Simulation summary

Q: What does SOGGA give for an antimony substitutional on indium (next to 2 P and 2 Te) in AgIn₃P₂Te₂ (P4̄m2) (substitution level 1/12) (remark: doubtful: it includes the strain energy of another functional's geometry)?
A: The substitution energy is 1.7 eV.